DFT results

Within GGA-PBEsol, L12 TaRh3 (shear strain of +4.5% between the [110] and [001] directions) is found to have a lowest optical phonon at the zone centre (negative if imaginary) of 111.8 cm⁻¹.

Within r2SCAN meta-GGA, monoclinic Zn3Al (#12) ((010)-plane biaxial strain: +2%, cell clamped out of plane) is found to have a lowest optical phonon at the zone centre (negative if imaginary) of 74.69 cm⁻¹.